Calculated properties

At the r²SCAN+rVV10 level, MgP8Si4Zn3 [P-4, #81] shows a mass per unit volume of 3.13 g/cm³, a formation energy ΔE_cp relative to the most competing phases of 13 meV per atom and a cohesive energy of 3.82 eV per atom.
At the r²SCAN+U level, CoFeO4Zn [Imma, #74] shows a mass per unit volume of 5.47 g/cm³.
At the r²SCAN+U+rVV10 level, MnV5Cl12 [P-3m1] shows a mass per unit volume of 3.12 g/cm³ and a formation energy ΔE_cp relative to the most competing phases of 2 meV per atom.
According to r²SCAN+rVV10, Hg5SSe4 [R3m, #160] has a mass per unit volume of 7.93 g/cm³, a formation energy ΔE_cp relative to the most competing phases of 32 meV per atom, a cohesive energy of 1.98 eV per atom and an electronic DOS g(E_F) of 0.01 per eV per atom.
According to r2SCAN, FIOSn2 [P21/c, #14] has a mass per unit volume of 5.10 g/cm³, a formation energy ΔE_cp relative to the most competing phases of 52 meV per atom and a cohesive energy of 3.69 eV per atom.
At the r2SCAN level, Ca3Sb4Zn3 [I-43d, #220] shows a mass per unit volume of 5.42 g/cm³, a formation energy ΔE_cp relative to the most competing phases of 64 meV per atom and a cohesive energy of 2.78 eV per atom.
At the r2SCAN level, LaNb3O6 [P-62m, #189] shows a mass per unit volume of 6.26 g/cm³ and a cohesive energy of 7.02 eV per atom.
According to r²SCAN+D4, HfIr6LuTe4 [P-3m1, #164] has a mass per unit volume of 13.75 g/cm³, a formation energy ΔE_cp relative to the most competing phases of 640 meV per atom and an electronic DOS g(E_F) of 0.47 per eV per atom.
According to r2SCAN, thortveitite-type scandium digermanate has a mass per unit volume of 4.20 g/cm³, a formation energy ΔE_cp relative to the most competing phases of 11 meV per atom and a cohesive energy of 6.01 eV per atom.
At the LAK level, AlInP2 [P3m1, #156] shows a mass per unit volume of 3.58 g/cm³ and a formation energy ΔE_cp relative to the most competing phases of 49 meV per atom.
According to r2SCAN, NSiV3 [Cmcm, #63] has a mass per unit volume of 5.76 g/cm³, a formation energy ΔE_cp relative to the most competing phases of 31 meV per atom, a cohesive energy of 5.60 eV per atom and an electronic DOS g(E_F) of 0.54 per eV per atom.
According to r2SCAN, NiCu11Al8 [R-3m] has a mass per unit volume of 6.47 g/cm³, a formation energy ΔE_cp relative to the most competing phases of 50 meV per atom, a cohesive energy of 4.05 eV per atom and an electronic DOS g(E_F) of 0.21 per eV per atom.
In experiments on MoO3 (Pnma), the density is 4.7 g/cm³ (298 K). In experiments on MoO3 (rhombic, Pnma), the cohesive energy is 5.5367 eV per atom (0 K). At the r2SCAN level, MoO3 [P63/m] shows a mass per unit volume of 3.88 g/cm³, a formation energy ΔE_cp relative to the most competing phases of 45 meV per atom and a cohesive energy of 5.56 eV per atom.
According to r2SCAN, LiFeRhSi3 [P-3m1] has a mass per unit volume of 5.94 g/cm³, a formation energy ΔE_cp relative to the most competing phases of 259 meV per atom, a cohesive energy of 4.54 eV per atom and an electronic DOS g(E_F) of 0.18 per eV per atom.
At the PBEsol level, Ga2GeNi3 [P-6m2, #187] shows a mass per unit volume of 7.82 g/cm³, a formation energy ΔE_cp relative to the most competing phases of 5 meV per atom and an electronic DOS g(E_F) of 0.52 per eV per atom.
Measurements on GeO2 (phase not stated) find a density of 4.228 g/cm³ (given as specific gravity) and a cohesive energy of 5.01 eV per atom (heats of formation). According to r2SCAN, germanium(IV) oxide [P-31m, #162] has a mass per unit volume of 6.34 g/cm³ and a cohesive energy of 4.88 eV per atom.